Simulation summary

SrIn2N2 in P63/mmc, (11-20) slab, d_slab = 7.0 Å
functional: DFT-PBEsol
electron affinity (EA): 3.02 eV

NpOSe in P4/nmm, Cl at the Se position, substituted fraction x = 1/8
functional: DFT-HSE06
net spin magnetisation per cell: 25 μ_B
max. atomic spin moment ms: 2.977 μ_B

SrCa6Mg2 in P4/mmm, La substituting for Ca (site 2 of 3), 1 in 24
functional: HSE12
DOS within ~0.4 eV of EF: 0.811 states/eV per atom

CdBr2 (cadmium dibromide) in P63mc, two-dimensional crystal, 1 monolayer
functional: HSE12s
electron affinity (EA): 3.56 eV

Ta5W4Mo in P4/mmm, (110) surface, 9.1 Å film
functional: BEEF-vdW
remark: doubtful: it includes the strain energy of another functional's geometry
surface formation energy: 2.97 J m-2

CaHSBr in P63mc, (11-20) surface, 4.3 Å film
functional: DFT-PBEsol
surface formation energy: 0.27 J m-2

Sc4Si3 in I-43d, C substituting for Si, 1 in 12
functional: DFT-HSE06
energy of substitution: 1.72 eV

In5NAs3Sb in R3m, Si substituting for Sb, 1 in 4
functional: DFT-r2SCAN
unit-cell edge length a: 4.200 Å
unit cell dimension c: 52.15 Å
average distance from the dopant site to its 4 nearest neighbors: 2.553 Å
lattice volume change on a per-atom basis: -1.573 %

Nb2V3Fe in P63/mmc
functional: PET-OMat-S (machine-learned potential)
remark: without LO-TO splitting
maximum zone-center phonon frequency (no LO-TO splitting): 383 1/cm

Au2Ag3In2 in C2/m, (100) slab, d_slab = 9.6 Å
functional: OFR2
work function φ: 4.12 eV

Zn2SSe in Pmc21, Cu at the Zn position (site 3 of 4), substituted fraction x = 1/16
functional: vdW-DF2
remark: doubtful: it includes the strain energy of another functional's geometry
energy of substitution: 1.47 eV

L12 CrPt3, Rh at the Cr position, substituted fraction x = 1/8
functional: DFT-r2SCAN
remark: doubtful
unit-cell edge length a: 3.899 Å
average distance from the dopant site to its 12 nearest neighbors: 2.766 Å
lattice volume change on a per-atom basis: 0.368 %